When KBaCu₂Sb₂ (P4mm, no. 99) is calculated with the Boltzmann equation for a metal (on r²SCAN's electron-phonon coupling, with PBEsol's spin-orbit correction), the electron λ_mfp (300 K, r2SCAN, any SOC correction applied) is 4.2 nm, the phonon contribution to the electrical resistivity at room temperature at the r2SCAN level, with any spin-orbit coupling (SOC) correction included is 79.35 micro-ohm cm, the r2SCAN resistivity of a square wire of width 8 nm at room temperature, including any spin-orbit correction is 77.1 micro-ohm cm, the τ_Drude (300 K, r2SCAN, SOC-corrected where applicable) is 10.8 fs, the electrical resistivity anisotropy ratio (max/min) is 9.35 and the electrical resistivity due to phonon scattering at room temperature along the least resistive direction is 55.73 micro-ohm cm.

When Al₄GeSiTe₂ (P3m1, no. 156) is calculated with DFT-HSE06, the computed band gap is 0.45 eV.

When Si₆As₈Se₃ (P31m, no. 157) is calculated with HSE06 with spin-orbit coupling where it matters, at 300 K, the m*_DOS,e (HSE06) is 2.51 mₑ.

When NaCu₂O₄ (I4₁/a, no. 88) is calculated with r²SCAN+U, the atomic volume is 11.2 A^3/atom.

When AgZn₃AuO₅ (Cm, no. 8) (temperature: 300) is calculated with Boltzmann equation in r²SCAN, the r2SCAN BTE lattice thermal conductivity at room temperature, averaged over x, y and z is 14.26 W/(m K), the minimum over directions of the r2SCAN lattice thermal conductivity (LTC) at room temperature is 7.15 W/(m K), the ratio of the largest to the smallest principal lattice thermal conductivity at room temperature calculated with r2SCAN is 3.4, the mean phonon Γ/ω (r2SCAN, 300 K) is 1.1 % and the relative coherence contribution to the lattice thermal conductivity at room temperature (BTE, r2SCAN) is 1.11 %.

When Ca₂LaTaO₆ (P1̄, no. 2) is calculated with DFT-r2SCAN, the density is 6.03 g/cm3, the signed distance to the hull of all other phases (positive above) is 7 meV/atom and the atomisation energy per atom is 6.76 eV/atom.

Measurements on AgI (F-43m) find a band gap of 2.8 eV (zincblende). We ran DFT-HSE06 on AgI (F-43m) and found that its computed band gap is 2.50 eV.

We ran DFT-r2SCAN on Cs₂SnF₆ (P3̄m1, no. 164) and found that its atomic volume is 19.3 A^3/atom.